{"compound": "Lu₈O₈H₇F", "space_group": "R3m", "system": "at 5 GPa", "method": "r2SCAN meta-GGA", "hole effective mass m_h* harmonically averaged over directions [mₑ]": 1.216}
{"compound": "SnBiTe3", "space_group": "P-31m", "method": "r²SCAN+D3(BJ)", "remark": "doubtful: the gap is so narrow that the bands may be inverted", "hole effective mass m_h* harmonically averaged over directions [mₑ]": 0.237}
{"compound": "calcite-type InBO₃", "system": "+2% uniaxial strain along [1-100]", "method": "GLLB-SC", "hole effective mass m_h* harmonically averaged over directions [mₑ]": 1.765}
{"compound": "CHBr3", "space_group": "P63", "system": "at 8 GPa", "method": "TASK", "remark": "doubtful", "hole effective mass m_h* harmonically averaged over directions [mₑ]": 0.850}